First-principles data

α-cristobalite SiO₂(101) slab bearing 4.9 single silanols (≡Si-OH) per square nanometer of surface, band of the O-H stretch of weakly hydrogen-bonded OH bonded to Si (the higher in wavenumber of 2 such; 2 modes per cell) at the reacting site before the step O-H* + Si(nPr)Cl3 → O-Si(nPr)Cl2* + HCl, 1.6 nm² supercell
functional: rev-vdW-DF2
remark: such values missed their lab check in r2SCAN+rVV10
harmonic wavenumber (intensity-weighted mean): 3622 cm-1

4H-SiC, titanium-carbon pair (Ti_Si–Cᵢ), 4H polytype, charge -1, Cs symmetry, local vibrational mode: the highest of 3, an asymmetric C-C-Si stretch
functional: HSE06 at r2SCAN's lattice
harmonic wavenumber: 1491 cm-1

amorphous Al₂O₃ slab bearing 7.2 OH per square nanometer of surface, band of the Al-O stretch of OH bonded to Al (mixed with the antisymmetric Al-O stretch of OH bonded to three Al; the 3rd highest in wavenumber of 3 such; one mode per cell), 1.1 nm² supercell
functional: r2SCAN+rVV10
remark: such values missed their lab check in r2SCAN+rVV10; one small patch, and a learned potential made the glass; less sure, as it couples to atoms that were held
harmonic wavenumber: 678 cm-1

Ru(0001) covered by a quarter monolayer of hcp-hollow O in a (2×2) structure, band of the antisymmetric Ru-O stretch of O bonded to four Ru (the lower in wavenumber of 2 such; one mode per cell) at the reacting site after the step RuCp2 → Ru(C5H5)* + C5H5*, 1.0 nm² supercell
functional: r2SCAN+rVV10
remark: such values missed their lab check in r2SCAN+rVV10; the product may have lower forms
harmonic wavenumber: 403 cm-1
harmonic wavenumber with D in place of H: 402 cm-1

hydroxylated m-HfO₂(001) surface at a bridging OH coverage of 7.6 nm⁻², band of the bend of OH bonded to two Hf (the highest in wavenumber of 5 such; one mode per cell) at the reacting site after the step O-H* + (O)2HfCl2* → (O)3HfCl* + HCl (earlier: HfCl4 binds at O-H and loses Cl as HCl, then the grafted group loses Cl as HCl to another O-H; one surface proton had also moved), 1.1 nm² supercell
functional: r2SCAN+rVV10
remark: such values missed their lab check in r2SCAN+rVV10; the product may have lower forms
harmonic wavenumber: 1157 cm-1
harmonic wavenumber with D in place of H: 832 cm-1

A-La₂O₃, aluminum-vacancy pair (AlLa–VO), charge +2, at a 6-fold site of O, 4-fold site of O and a 4-fold site of O, C1 symmetry, local vibrational mode: the highest of 4
functional: RPBE at r2SCAN's lattice
remark: its lab check passed, but had no case like this
harmonic wavenumber: 642 cm-1

amorphous InGaZnO₄ slab bearing 6.9 OH per square nanometer of surface, band of the O-H stretch of hydrogen-bonded OH bonded to Ga (one mode per cell) at the reacting site before the step O-HfCl3* + H2O → O-HfCl2(OH)* + HCl (earlier: HfCl4 binds at O-H and loses Cl as HCl), 1.2 nm² supercell
functional: rev-vdW-DF2
remark: such values missed their lab check in r2SCAN+rVV10; one small patch, and a learned potential made the glass; other bonds also changed, which the equation doesn't show
harmonic wavenumber: 3507 cm-1

Si(100)-(2×1)-H phase with all dimers doubly occupied as H–Si–Si–H, band of the symmetric Ru-C stretch of CH bonded to two C and Ru (mixed with the motion of the slab's own bonds; one mode per cell) at the reacting site after the step Si-H* + Ru(EtCp)(dmpd) → Si-Ru(EtCp)* + Hdmpd (dmpd = 2,4-dimethylpentadienyl), 1.2 nm² supercell
functional: PBEsol
remark: the product may have lower forms; less sure, as it couples to atoms that were held
harmonic wavenumber: 409 cm-1

wurtzite GaN (space group P63mc), Fe on Ga's site next to Mg on Ga's site, charge -1, Cs symmetry, local vibrational mode: the 2nd highest of 3, in a phonon gap
functional: PBEsol at r2SCAN's lattice
remark: its lab check passed, but had no case like this
harmonic wavenumber: 357 cm-1

2×1-reconstructed (100) face of germanium with each row consisting of identically oriented SH–Ge–Ge–H dimers, band of the S-H stretch of weakly hydrogen-bonded SH bonded to Ge (mixed with the S-H stretch of SH bonded to Ge; one mode per cell) at the reacting site before the step S-H* + Hf(NMe2)4 → S-Hf(NMe2)3* + HNMe2, 1.3 nm² supercell
functional: rev-vdW-DF2
harmonic wavenumber: 2516 cm-1

monoclinic ZrO₂, carbon-gallium pair (CO–GaZr), charge +1, at a 3-fold site of O, C1 symmetry, local vibrational mode: the highest of 2
functional: RPBE at r2SCAN's lattice
remark: its lab check passed, but had no case like this; the structure may be metastable in r2SCAN
harmonic wavenumber: 984 cm-1

β-Si3N4(0001) with 6.0 NH2 and 6.0 NH per nm², band of the symmetric N-H stretch of weakly hydrogen-bonded NH2 bonded to Si (4 modes per cell) at the reacting site before the step Ru(chd)(CO)3 → Ru(chd)(CO)2* + CO (chd = 1,3-cyclohexadiene), 1.5 nm² cell
functional: PBEsol
remark: such values missed their lab check in r2SCAN+rVV10
harmonic wavenumber (intensity-weighted mean): 3366 cm-1

Si₀.₅Ge₀.₅(100), dimers OH-terminated on Si and H-terminated on Ge, alternating sides along the row, band of the antisymmetric Hf-Cl stretch of Cl bonded to Hf (mixed with the motion of the slab's own bonds; 2 modes per cell) at the reacting site after the step O-H* + HfCl4 → O-HfCl3* + HCl, 1.2 nm² supercell
functional: PBEsol
remark: one random arrangement of the alloy; the product may have lower forms; less sure, as it couples to atoms that were held
harmonic wavenumber (intensity-weighted mean): 382 cm-1

bare Cu2O(111), band of the Cu-O stretch of O bonded to three Cu and Hf (mixed with the symmetric Hf-O stretch of O bonded to three Cu and Hf; the higher in wavenumber of 2 such; one mode per cell) at the reacting site after the step HfCl4 → HfCl3* + Cl*, 1.2 nm² cell
functional: PBEsol
remark: such values missed their lab check in r2SCAN+rVV10; another termination may be more stable; the product may have lower forms
harmonic wavenumber: 712 cm-1

clean Ir(111) surface, band of the Ir-C stretch of CH2 bonded to C and Ir (2 modes per cell) at the reacting site after the step ZnEt* → Zn* + Et* (earlier: ZnEt2 dissociates at its bond to Et), 1.0 nm² supercell
functional: r2SCAN+rVV10
remark: such values missed their lab check in r2SCAN+rVV10; noisy force constants; the product may have lower forms
harmonic wavenumber (intensity-weighted mean): 478 cm-1
harmonic wavenumber with D in place of H: 432 cm-1

diamond (C), magnesium-hydrogen pair (Mg_C–Hᵢ), charge -1, Cs symmetry, local vibrational mode: the 3rd highest of 4, mostly of atoms other than the defect's H and Mg
functional: RPBE at r2SCAN's lattice
remark: may depend on the cell's size and k-points
harmonic wavenumber: 1368 cm-1